At the GGA-PBE level, cubic perovskite YAlO₃ in Pm3̄m shows an electron effective mass of 0.47 m_e.
At the PBE+D3 level, orthorhombic Ge₂N₂O in Imm2 (-1.5% uniaxial strain along [010]) shows an electron effective mass of 0.33 m_e.
At the LAK level, tetragonal BaCaHf₂O₆ in P4/mmm (on the lattice of BaSrHf2O6) shows an electron effective mass of 0.52 m_e.
At the r²SCAN level, a 2D sheet of GeSe (+1.5% biaxial strain in its plane) shows an electron effective mass of 0.20 m_e.
According to GGA-PBEsol, trigonal Li₂CuBr₃ in P3̄m1 has an electron effective mass of 0.30 m_e.
According to PBE+D2, Mo4Se3Te5 in Pm (-2% biaxial strain in the (001) plane) (remark: doubtful) has an electron effective mass of 0.46 m_e.
According to LDA, orthorhombic Nb₂O₅ in Pbam (remark: doubtful) has an electron effective mass of 1.01 m_e. In the lab, Nb2O5 (phase not stated) shows an electron mass of 3 m_e (density-of-states).
According to r²SCAN, monoclinic Li₄TiCO₆ in C2 (-3% biaxial strain in the (001) plane) (remark: doubtful) has an electron effective mass of 5.00 m_e.
According to PBE+D3, tetragonal GaAl₂NP₂ in I4̄m2 has an electron effective mass of 0.12 m_e.
According to GGA-PBEsol, tetragonal BaAl₂ZrO₆ in P4/mmm has an electron effective mass of 0.58 m_e.
According to GGA-PBE, Hf3TiSe8 in Pmm2 (remark: doubtful: the gap is so narrow that the bands may be inverted) has an electron effective mass of 3.13 m_e.
At the r²SCAN level, tetragonal KScHf₂O₆ in P4/mmm (remark: doubtful) shows an electron effective mass of 1.27 m_e.
At the PW91 level, rhombohedral Li₂HfWO₆ in R3 (-4.5% uniaxial strain along [0001]) (remark: doubtful) shows an electron effective mass of 1.17 m_e.
According to GGA-PBEsol, Mg3ZnS2Se2 in P3m1 has an electron effective mass of 0.21 m_e.
According to GGA-PBEsol, rhombohedral InGaMgO₄ in R3m (+1% uniaxial strain along [0001]) has an electron effective mass of 0.24 m_e.
At the LAK level, K4AgAuBi2 in C2/m shows an electron effective mass of 0.22 m_e.